PBEsol on HSE06 geometries predicts that Al on Si's site next to Al on Si's site in 4H-SiC (space group P63mc) (4H polytype, charge 0, spin 1, on the quasi-cubic site of Si and the quasi-cubic site of Si, about Cs symmetry, nucleus: Si with 4 C at 1.84 to 1.89 Å, 1.84 Å from the atom with the most spin) (remark: the ground state is unsure; probably depends on the cell's size; the isotropic part lacks core polarization) has an isotropic ²⁹Si hyperfine parameter A_iso of 7.11 MHz and a b(²⁹Si) (A∥ = a + 2b) of -0.67 MHz. DD-PBE0 on HSE06 geometries predicts that In on Si's site next to Pt on Si's site in diamond cubic Si (space group Fd-3m) (charge 0, spin 1/2, about Cs symmetry, nucleus: Si with 3 Si at 2.32 to 2.34 Å and 1 In at 2.54 Å, 6.22 Å from the atom with the most spin) (remark: the isotropic part lacks core polarization) has an isotropic ²⁹Si hyperfine parameter A_iso of -19.0 MHz and a b(²⁹Si) (A∥ = a + 2b) of -7.07 MHz.